Computed values

compound, symmetry, method, result
orthorhombic MnCrVO₄, #74, r2SCAN+U, quadrupole coupling size (Cr) 5.00 MHz; highest NQR line (Cr) 2.58 MHz; field gradient Vzz (V) 7.35 ×10²¹ V/m²; field gradient's asymmetry (V) 0.99; quadrupole coupling size (V) 9.24 MHz; highest NQR line (V) 1.77 MHz
orthorhombic Na₄LiFeF₈, #65, r2SCAN+U, volume 13.4 Å³/atom
TiPdPt, Pnma, r2SCAN, states at Fermi level with spin-orbit coupling 0.56 per eV per atom
hexagonal La₂Mg₆In₃, #189, r2SCAN, nearest neighbours (Mg–In) 2.83 Å; nearest neighbours (La–In) 3.52 Å
monoclinic Sr₂InBiP, #11, r2SCAN+rVV10, "band centre from the Fermi level (filled shells, Bi 6p) -2.05 eV; electrons per atom (filled shells, P 3p) 4.6; band centre from the Fermi level (filled shells, P 3p) -2.23 eV"
rhombohedral La₃Pd₇Cu₂, #166, r2SCAN, field gradient Vzz (Cu) -4.99 ×10²¹ V/m²; field gradient's asymmetry (Cu) 0.00; quadrupole coupling size (Cu) 26.5 MHz; highest NQR line (Cu) 13.3 MHz
cubic Ga₄SnBi, #216, r2SCAN, mean Bader basin volume (Ga) 19.3 Å³; mean Bader basin volume (Sn) 26.4 Å³; mean Bader basin volume (Bi) 28.5 Å³
tetragonal Y₄Ru₃Au, #123, r2SCAN, interband ε2 (3 eV) 9.6; interband ε2 (5 eV) 8.5
orthorhombic ZnTiO₃, #36, r2SCAN, elastic constant (C44) 50.8 GPa; elastic constant (C55) 71.9 GPa; elastic constant (C66) 55.1 GPa
YbPtSn, P-62m, r2SCAN, bulk modulus 101 GPa
monoclinic Ba₈SrMg₂, #12, r2SCAN, net moment 0.10 μB/atom
monoclinic Tl₂InUS₄, #10, r2SCAN+rVV10, states at the Fermi level per eV per atom of its element (S 3p) 0.063